First-principles data

With LAK on r²SCAN geometries, we obtain for a Ga atom (bonded to 4 O; 3.39 Å from the defect) at an O vacancy (charge 0; the missing O was bonded to 1 In, 1 Ga and 1 Zn; nearest metals Ga at 1.5 Å, In at 1.9 Å, Zn at 2.2 Å, Ga at 3.3 Å and Ga at 3.4 Å) in amorphous InGaZnO4 of low density (4.75 g/cm³) (remark: such values missed their lab check; a learned potential made the glass) a nuclear quadrupole coupling constant C_Q of ⁷¹Ga of 32.5 MHz.